Computed values

## Mg2IrSn in P6_3/mmc
r2SCAN results
net magnetic moment μ: 0.00 μB per atom

## MgCd3Se4 in I-42m, carriers: holes
PBEsol, with the gap widened to HSE06's results
ε∞ (scissor-corrected to the HSE06 gap): 5.7
static dielectric constant with the band gap corrected to the HSE06 value: 9.0

## SmCrB4 in Pbam
Boltzmann equation in r2SCAN results
remark: without scattering by electrons or spins; metallic, and in good metals electrons carry most of the heat; the lattice part leaves out scattering by electrons, so may be too high
ratio of maximum to minimum directional lattice thermal conductivity at room temperature from the Boltzmann transport equation with the r2SCAN functional: 1.34
κ_lat along the lowest-conductivity axis (T = 300 K, r²SCAN): 33.68 W m⁻¹ K⁻¹
isotropic average of the lattice thermal conductivity tensor at room temperature (Boltzmann transport, r2SCAN meta-GGA): 38.66 W m⁻¹ K⁻¹

## MnCoGe in P6_3mc
r2SCAN results
D_calc: 8.05 g/cm^3
decomposition energy ΔEd (compound minus competing phases): 66 meV per atom
cohesive energy Ec: 4.12 eV atom⁻¹
D(EF): 0.35 per eV per atom

## tetradymite-type Bi2Te2Se in R-3m
perturbation theory (r2SCAN) results
high-frequency dielectric constant ε∞ used in the AMSET calculation: 19.8

## YGa3N4 in Cm
HSE06 results
ΔHf: -0.66 eV atom⁻¹

## MnCoGa in I4mm
r2SCAN results
percentage of the positive CTE contribution offset by negative-Grüneisen modes at room temperature (r2SCAN): 0.00 %
r2SCAN full-QHA average linear CTE at room temperature: 13.0 ppm/°C

## Ba4Ce2In2O11 in Pm
r2SCAN results
ΔHf: -2.89 eV atom⁻¹

## BaBi3 in Pm-3m, (211) surface
r2SCAN+rVV10 results
workfunction: 3.41 eV

## DyIr6B4 in P6/mmm
r2SCAN results
shear modulus: 131.1 GPa
Young's modulus E: 336 GPa

## Mg2SeS in P-4m2
HSE06 results
ΔHf: -1.48 eV atom⁻¹

## PbDy2Te4 in P2/m
r2SCAN results
average volume per atom: 35.9 Å³ per atom

## (11-20) Ba3SeO6 surface in R-3
r2SCAN results
γ_surf: 0.62 J/m²

## (210) Er3TlN surface in Pm-3m
r2SCAN results
γ_surf: 1.52 J/m²

## Ga4SiSb2Se in I-42m
strained cells' levels (r2SCAN, without spin-orbit coupling) results
hole deformation potential: 2.0 eV

## SiS2 in P2_1/c
r2SCAN+rVV10 results
ΔHf: -0.75 eV atom⁻¹
expt.: SiS2 (Ibam): formation enthalpy -250.6 kJ/mol, or -0.8658 eV/atom (298 K)

## Y2ScTe4 in C2/m
r2SCAN results
remark: the magnetic order is undecided
largest site-resolved magnetic moment: 0.30 Bohr magnetons
magnetization: 0.00 T
Fermi-level spin polarization magnitude: 0.00 %
lowest energy among non-FM spin configurations, referenced to FM: -5 meV per magnetic atom

## Ga2TeS2 in I4_1md
r2SCAN results
D_calc: 4.21 g/cm^3
decomposition energy ΔEd (compound minus competing phases): -21 meV per atom
cohesive energy Ec: 3.45 eV atom⁻¹

## Sc2SbO in Pmmn
r2SCAN results
ΔHf: -2.17 eV atom⁻¹

## Y3RuGe2 in Pnma
r2SCAN results
electron mean free path–resistivity product λρ_0: 45.6 10⁻¹⁶ Ω m²
product of bulk resistivity and mean free path along the most favourable axis: 21.1 10⁻¹⁶ Ω m²
highest ρλ among the transport axes: 115.7 10⁻¹⁶ Ω m²
transport spin polarization (negative if minority spins dominate): 0.00 %

## Pb2B2O5 in P1
HSE06 results
average volume per atom: 13.7 Å³ per atom

## Cs2CoSiO4 in Cmc21
r2SCAN+U, with HSE06's ε∞ results
total (electronic + ionic) dielectric constant: 7.9

## CaBe2N2 in I4/mcm
r2SCAN results
lattice thermal conductivity along the a axis at room temperature from the Boltzmann transport equation with r2SCAN: 19.32 W m⁻¹ K⁻¹
r2SCAN lattice thermal conductivity κL in the b direction at room temperature from the phonon Boltzmann equation: 19.32 W m⁻¹ K⁻¹
lattice thermal conductivity κL in the c direction at room temperature from the phonon BTE with the r2SCAN functional: 7.93 W m⁻¹ K⁻¹
κ-weighted median phonon MFP (r2SCAN, BTE, 300 K): 11.9 nm
Tr(κL)/3 of the isotopically pure material at room temperature (BTE, r2SCAN functional): 15.77 W m⁻¹ K⁻¹
fractional four-phonon contribution to the inverse lifetime of heat-carrying phonons at room temperature from Boltzmann transport theory at the r2SCAN level: 15.5 %

## ilmenite CdSnO3
G0W0 from r2SCAN, with spin-orbit coupling where it matters, at 300 K results
valence-band density of states mass from G₀W₀: 12.71 m_e

## Fe6CoGe in R-3m, (0001) surface
r2SCAN results
γ_surf: 2.00 J/m²

## TaSn2 in Fddd
PBEsol results
electrical resistivity at 300 K: 53.7 μΩ·cm

## YPdGa in Pnma
r2SCAN results
avg. imaginary dielectric constant from band-to-band transitions (800–2500 nm): 40.9
mean absorption cross section per unit volume of a small sphere in water at wavelengths from 700 to 1350 nm: 5.6 μm² per μm³
mean absorption cross section per unit volume of a small sphere in water at wavelengths from 400 to 700 nm: 24.2 μm² per μm³

## BiMoO4 in Cmcm
HSE06 results
calculated E_gap: 0.00 eV

## KNa3Hf2O6 in P6_3/mcm
HSE06 results
calculated E_gap: 5.34 eV

## murdochite-type Ni6MnO8
Boltzmann equation in r2SCAN+U results
remark: without scattering by spins
r2SCAN+U Boltzmann-transport phonon thermal conductivity anisotropy factor (highest/lowest direction) at room temperature: 1.00
κ_lat along the lowest-conductivity axis (T = 300 K, BTE, r²SCAN+U): 16.65 W m⁻¹ K⁻¹
directionally averaged κL at room temperature (BTE, r2SCAN+U): 16.65 W m⁻¹ K⁻¹
average κ_lat (r2SCAN+U, 300 K, grain size 50 nm): 6.2 W m⁻¹ K⁻¹

## Sr3AlAs3 in Cmce
r2SCAN+rVV10 results
net magnetic moment μ: 0.00 μB per atom

## (331) Hf6Rh7Ga16 surface in Fm-3m
r2SCAN results
γ_surf: 1.56 J/m²